First-principles data

Task: estimate the r²SCAN+rVV10 result for neutral sulfur on the tungsten site (SW) in WTaS₃Se [P3m1] (24-atom simulation cell).
Answer: density of states N(E) averaged over approximately EF ± 0.4 eV 0.477 states/eV per atom